Calculated properties

PBE predicts that AlScN2 (R-3m, no. 166) ((0001) in-plane biaxial strain of -1%) has an average electron effective mass of 0.33 m_0. LDA gives GaInSc2O6 (R3, no. 146) an average electron effective mass of 0.43 m_0. PBE+D3(BJ) gives ZnB2I8 (P-3m1) an average electron effective mass of 0.60 m_0. r2SCAN gives Mo3WTe8 (Imm2, no. 44) (at 1.5 gigapascals) (remark: doubtful) an average electron effective mass of 0.47 m_0. PBE predicts that a sheet of Ge2TeSe (+2% uniaxial strain along a shortest lattice vector) has an average electron effective mass of 0.12 m_0. LDA gives RuTiO3 (R3c, no. 161) an average electron effective mass of 1.31 m_0. vdW-DF-C09 predicts that SnSiO4 (Pmn21) (-1% biaxial strain in the (001) plane) has an average electron effective mass of 0.29 m_0. PBE predicts that Hf3Sr2BaO9 (P-3m1, no. 164) has an average electron effective mass of 0.47 m_0. PBEsol predicts that Ti2AgNaRb2O6 (C2, no. 5) has an average electron effective mass of 0.91 m_0. BLYP+U predicts that HfCe2O6 (P-3m1, no. 164) (remark: doubtful) has an average electron effective mass of 4.55 m_0. r2SCAN gives an isolated sheet of GaTe (-1% in-plane biaxial strain) an average electron effective mass of 0.28 m_0. PBE predicts that GeSiO4 (Cc, no. 9) ((001) in-plane biaxial strain of -0.8%) has an average electron effective mass of 0.55 m_0. PBE predicts that HgMnPb2O4 (P4/mmm, no. 123) (at 2.5 gigapascals) has an average electron effective mass of 0.43 m_0. PBE predicts that AlInO3 (I4/mcm, no. 140) has an average electron effective mass of 0.20 m_0. PBEsol gives W2ZnMgO8 (P2, no. 3) an average electron effective mass of 1.68 m_0. PBE gives Al2Sc4GaN7 (I4mm, no. 107) an average electron effective mass of 0.24 m_0.